First-principles data

r2SCAN+rVV10 predicts that La₃GeBi in Cmcm, #63 has an electrons per atom (filled shells, La 5d) of 2.1, a band centre from the Fermi level (filled shells, La 5d) of -1.71 eV, an electrons per atom (filled shells, La 4f) of 0.1, a band centre from the Fermi level (filled shells, La 4f) of -1.39 eV, an electrons per atom (filled shells, Ge 4s) of 1.3 and a band centre from the Fermi level (filled shells, Ge 4s) of -7.83 eV. r2SCAN+rVV10 gives Cu₂AgKCl₄ in I222, #23 a nearest neighbours (Cu–Cl) of 2.14 Å, a nearest neighbours (Ag–Cl) of 2.61 Å and a nearest neighbours (K–Cl) of 3.19 Å.